Simulation summary

monoclinic LaMnC₂ (Cc)
functional: r2SCAN
average partial charge on lanthanum by Bader partitioning: 1.61 e
average partial charge on manganese by Bader partitioning: 0.61 e
average partial charge on carbon by Bader partitioning: -1.11 e

monoclinic LaTaN₃ (P2₁/c)
functional: r2SCAN
average partial charge on lanthanum by Bader partitioning: 1.94 e
average partial charge on tantalum by Bader partitioning: 2.53 e
average partial charge on nitrogen by Bader partitioning: -1.49 e

Mg3Pd6Al (P21/m)
functional: r2SCAN
average partial charge on magnesium by Bader partitioning: 1.59 e
average partial charge on palladium by Bader partitioning: -1.10 e
average partial charge on aluminum by Bader partitioning: 1.83 e

orthorhombic CsLiMo₃O₁₀ (Pnma)
functional: r2SCAN
average partial charge on cesium by Bader partitioning: 0.93 e
average partial charge on lithium by Bader partitioning: 0.91 e
average partial charge on molybdenum by Bader partitioning: 2.80 e
average partial charge on oxygen by Bader partitioning: -1.02 e

(S8)3(AsI3) (R3m)
functional: r2SCAN+rVV10
average partial charge on arsenic by Bader partitioning: 0.55 e
average partial charge on sulfur by Bader partitioning: 0.00 e
average partial charge on iodine by Bader partitioning: -0.16 e

monoclinic Ce₈VS₁₇ (C2/m)
functional: r2SCAN
average partial charge on cerium by Bader partitioning: 1.97 e
average partial charge on vanadium by Bader partitioning: 1.57 e
average partial charge on sulfur by Bader partitioning: -1.02 e

tetragonal Mn₂Fe₅Al (I4/mmm)
functional: r2SCAN
average partial charge on manganese by Bader partitioning: 0.17 e
average partial charge on iron by Bader partitioning: -0.34 e
average partial charge on aluminum by Bader partitioning: 1.37 e

La6Rh2Sn (C2/m)
functional: r2SCAN
average partial charge on lanthanum by Bader partitioning: 0.87 e
average partial charge on rhodium by Bader partitioning: -1.67 e
average partial charge on tin by Bader partitioning: -1.91 e

hexagonal HfZrCSb (P6₃mc)
functional: r2SCAN
average partial charge on hafnium by Bader partitioning: 1.71 e
average partial charge on zirconium by Bader partitioning: 1.63 e
average partial charge on carbon by Bader partitioning: -2.24 e
average partial charge on antimony by Bader partitioning: -1.10 e

Sc3As2Te (I4/mmm)
functional: r2SCAN
average partial charge on scandium by Bader partitioning: 1.63 e
average partial charge on arsenic by Bader partitioning: -1.77 e
average partial charge on tellurium by Bader partitioning: -1.36 e

orthorhombic Au₁₄SbAs (Amm2)
functional: r2SCAN
average partial charge on gold by Bader partitioning: -0.05 e
average partial charge on antimony by Bader partitioning: 0.64 e
average partial charge on arsenic by Bader partitioning: 0.07 e

triclinic C₂₀H₂₈N₈Na₂NiO₆ (P1̄)
functional: r2SCAN+rVV10
average partial charge on sodium by Bader partitioning: 0.90 e
average partial charge on nickel by Bader partitioning: 1.38 e
average partial charge on carbon by Bader partitioning: 0.72 e
average partial charge on oxygen by Bader partitioning: -1.26 e
average partial charge on nitrogen by Bader partitioning: -1.41 e
average partial charge on hydrogen by Bader partitioning: 0.05 e

orthorhombic C₂H₆O₆Sr (P2₁2₁2₁)
functional: r2SCAN+rVV10
average partial charge on strontium by Bader partitioning: 1.70 e
average partial charge on hydrogen by Bader partitioning: 0.45 e
average partial charge on carbon by Bader partitioning: 1.72 e
average partial charge on oxygen by Bader partitioning: -1.30 e

triclinic Sr₃LaMn₂W₂O₁₂ (P1)
functional: r2SCAN+U
average partial charge on strontium by Bader partitioning: 1.63 e
average partial charge on lanthanum by Bader partitioning: 2.16 e
average partial charge on manganese by Bader partitioning: 1.55 e
average partial charge on tungsten by Bader partitioning: 2.99 e
average partial charge on oxygen by Bader partitioning: -1.34 e

rhombohedral Y₂(SeO₄)₃ (R3̄c)
functional: r2SCAN
average partial charge on yttrium by Bader partitioning: 2.39 e
average partial charge on selenium by Bader partitioning: 3.11 e
average partial charge on oxygen by Bader partitioning: -1.18 e

triclinic Li₄V₅O₁₀ (P1)
functional: r2SCAN+U
average partial charge on lithium by Bader partitioning: 0.90 e
average partial charge on vanadium by Bader partitioning: 1.95 e
average partial charge on oxygen by Bader partitioning: -1.34 e

triclinic C₄H₅N₃O₅ (P1̄)
functional: r2SCAN+rVV10
average partial charge on carbon by Bader partitioning: 1.07 e
average partial charge on hydrogen by Bader partitioning: 0.54 e
average partial charge on oxygen by Bader partitioning: -0.94 e
average partial charge on nitrogen by Bader partitioning: -0.76 e

orthorhombic Y₂Al₃ (Immm)
functional: r2SCAN
average partial charge on yttrium by Bader partitioning: 1.46 e
average partial charge on aluminum by Bader partitioning: -0.97 e

hexagonal Sc₂ZrAl₆ (P6/mmm)
functional: r2SCAN
average partial charge on scandium by Bader partitioning: 1.35 e
average partial charge on zirconium by Bader partitioning: 1.06 e
average partial charge on aluminum by Bader partitioning: -0.63 e

rhombohedral Pb₄Bi₂Te₇ (R3̄m)
functional: r2SCAN+rVV10
average partial charge on lead by Bader partitioning: 0.76 e
average partial charge on bismuth by Bader partitioning: 0.79 e
average partial charge on tellurium by Bader partitioning: -0.66 e

trigonal WMo₂Te₄S₂ (P3m1)
functional: r2SCAN+rVV10
average partial charge on tungsten by Bader partitioning: 1.51 e
average partial charge on molybdenum by Bader partitioning: 0.63 e
average partial charge on tellurium by Bader partitioning: -0.30 e
average partial charge on sulfur by Bader partitioning: -0.78 e

monoclinic Sc₃Ni₃Si (C2/m)
functional: r2SCAN
average partial charge on scandium by Bader partitioning: 1.52 e
average partial charge on nickel by Bader partitioning: -1.32 e
average partial charge on silicon by Bader partitioning: -0.60 e

Heusler Co₂VGa
functional: r2SCAN
average partial charge on cobalt by Bader partitioning: -0.55 e
average partial charge on vanadium by Bader partitioning: 1.05 e
average partial charge on gallium by Bader partitioning: 0.05 e

orthorhombic CsRbInBr₃ (Cmmm)
functional: r2SCAN+rVV10
average partial charge on cesium by Bader partitioning: 0.84 e
average partial charge on rubidium by Bader partitioning: 0.85 e
average partial charge on indium by Bader partitioning: 0.65 e
average partial charge on bromine by Bader partitioning: -0.78 e

orthorhombic Pb₂MgO₅ (Cmcm)
functional: r2SCAN
average partial charge on lead by Bader partitioning: 2.14 e
average partial charge on magnesium by Bader partitioning: 1.77 e
average partial charge on oxygen by Bader partitioning: -1.21 e

Ni9Ga2Sn (P4/mmm)
functional: r2SCAN
average partial charge on nickel by Bader partitioning: -0.17 e
average partial charge on gallium by Bader partitioning: 0.45 e
average partial charge on tin by Bader partitioning: 0.59 e

monoclinic Sn₂OF₅ (C2/m)
functional: r2SCAN
average partial charge on tin by Bader partitioning: 2.52 e
average partial charge on oxygen by Bader partitioning: -1.28 e
average partial charge on fluorine by Bader partitioning: -0.75 e

orthorhombic UPdGe (Pnma)
functional: r2SCAN
average partial charge on uranium by Bader partitioning: 1.53 e
average partial charge on palladium by Bader partitioning: -0.89 e
average partial charge on germanium by Bader partitioning: -0.64 e

orthorhombic LaBO₃ (Ama2)
functional: r2SCAN
average partial charge on lanthanum by Bader partitioning: 2.25 e
average partial charge on boron by Bader partitioning: 2.40 e
average partial charge on oxygen by Bader partitioning: -1.55 e

monoclinic K₃NiPd₂O₆ (C2/m)
functional: r2SCAN+U
average partial charge on potassium by Bader partitioning: 0.82 e
average partial charge on nickel by Bader partitioning: 1.28 e
average partial charge on palladium by Bader partitioning: 1.29 e
average partial charge on oxygen by Bader partitioning: -1.05 e

monoclinic Y₃Au₂Sn₄ (C2/m)
functional: r2SCAN
average partial charge on yttrium by Bader partitioning: 1.69 e
average partial charge on gold by Bader partitioning: -1.41 e
average partial charge on tin by Bader partitioning: -0.57 e

hexagonal La₅Ru₁₉P₁₂ (P6̄2m)
functional: r2SCAN
average partial charge on lanthanum by Bader partitioning: 1.52 e
average partial charge on ruthenium by Bader partitioning: -0.14 e
average partial charge on phosphorus by Bader partitioning: -0.42 e